DFT results

We ran r2SCAN+rVV10 on the reaction PH3(g) → PH2* + H* (dissociative adsorption) at the two atoms of one dimer (bare Ge and bare Ge) on Si(001)-(2×1) with all other surface sites capped by H (2.36 nm² supercell) and found that its transition-state interatomic distance of the P–Ge bond made in the reaction is 2.35 Å, its transition-state interatomic distance of the H–Ge bond made in the reaction is 2.04 Å, its transition-state interatomic distance of the P–H bond broken in the reaction is 1.60 Å and its lower bound on ν_imag at the transition state is 855 1/cm. We ran r2SCAN+rVV10 on the reaction PH3(g) → PH2* + H* (dissociative adsorption) at two bonded surface atoms (bare Ge and bare Ge) on otherwise H-covered Ge(110) (1.36 nm² cell) and found that its transition-state interatomic distance of the P–Ge bond made in the reaction is 2.34 Å, its transition-state interatomic distance of the H–Ge bond made in the reaction is 1.94 Å, its transition-state interatomic distance of the P–H bond broken in the reaction is 1.67 Å and its lower bound on ν_imag at the transition state is 895 1/cm.